formula; space group; case; theory; wavenumber of the lowest-lying optical phonon at the Brillouin zone centre (negative if imaginary) [cm-1]
orthorhombic AsCdPSn; I212121, orthorhombic; (100) plane strained biaxially by -2%; PET-OMAD-S (machine-learned potential); 48.65
tetragonal CoCu5 intermetallic; P4/mmm, tetragonal; at the lattice parameters of CoPt5; r²SCAN; 51.97
cubic zirconium copper germanide ZrCu2Ge; Fm-3m, cubic; -; LDA; 131.7
hexagonal hafnium telluride HfTe2; P63mc, hexagonal; under an applied pressure of 4.5 GPa; rVV10; 26.84